First-principles data

* SnGeO4 (space group I41md, tetragonal), Sn self-interstitial, in the growth that favours it most: r2SCAN with HSE06 band edges (remark: further charges may be stable) midgap formation energy -0.47 eV
* Ni3Pt2 (space group R-3m, rhombohedral): r2SCAN meta-GGA average Bader charge of Ni 0.24 e, average Bader charge of Pt -0.36 e
* CrNiRhIr (space group Pmm2, orthorhombic): r2SCAN+SOC magnetic anisotropy constant K 1.60 MJ/m³, magnetocrystalline energy 0.26 meV per magnetic atom
* CdIn4As4S (space group R3m, rhombohedral), Gd on the Cd site, in the growth that favours it most: r2SCAN+rVV10 with HSE06 band edges midgap formation energy 1.12 eV
* HfTi2Zn9 (space group R-3m, rhombohedral): r2SCAN+SOC μ_orb of Ti (spins ∥ a) -0.031 μ_B
* Zn2InGaO5 (space group P63/mmc, hexagonal), holes: r2SCAN+SOC thermoelectric power at 900 K and a carrier density of 1e+18 cm⁻³ 837 μV/K, thermoelectric power at 900 K and a carrier density of 1e+19 cm⁻³ 639 μV/K, thermoelectric power at 900 K and a carrier density of 1e+20 cm⁻³ 441 μV/K, thermoelectric power at 900 K and a carrier density of 1e+21 cm⁻³ 246 μV/K
* P6422 TaSi2(0001) on I41md NbAs(001): r2SCAN+rVV10 (remark: the work of separation and contact potential missed their lab checks) work of separation per unit area 2.80 J/m^2, work function of TaSi2 minus that of NbAs -0.13 eV
* FeOF (space group Pnma): r2SCAN+SOC magnetic anisotropy constant K 0.46 MJ/m³, magnetocrystalline energy 0.10 meV per magnetic atom
* PtAu2Ga6 (space group Immm, orthorhombic), 197Au Mössbauer spectrum: r2SCAN meta-GGA quadrupolar splitting for Au -0.12 mm/s, Au-site V_zz -0.98 ×10²¹ V/m², EFG asymmetry parameter η at the Au site 0.87
* rhombohedral perovskite LaAlO3, Hf on the Al site neighboring Sr on the La site: HSE06 hybrid DFT complex binding energy for (Hf_Al–Sr_La)^{2+} formed from Hf_Al^{1+} + Sr_La^{1+} (positive means attraction) 0.03 eV, complex binding energy for (Hf_Al–Sr_La)^{1+} formed from Hf_Al^{1+} + Sr_La^{0} (positive means attraction) 0.11 eV, complex binding energy for (Hf_Al–Sr_La)^{0} formed from Hf_Al^{1+} + Sr_La^{1-} (positive means attraction) 0.23 eV
* Ca3CoScO6 (space group R-3c, rhombohedral), holes: HSE06+SOC thermoelectric power at 600 K and a carrier density of 1e+18 cm⁻³ 750 μV/K, thermoelectric power at 600 K and a carrier density of 1e+19 cm⁻³ 552 μV/K, thermoelectric power at 600 K and a carrier density of 1e+20 cm⁻³ 356 μV/K, thermoelectric power at 600 K and a carrier density of 1e+21 cm⁻³ 178 μV/K
* Pt2NbAl (space group P4/mmm, tetragonal): r2SCAN meta-GGA Pt-site V_zz 2.44 ×10²¹ V/m², EFG asymmetry parameter η at the Pt site 0.00, Nb-site V_zz -0.24 ×10²¹ V/m², Nb NQCC (absolute value) 1.88 MHz, highest ν_NQR(Nb) 0.314 MHz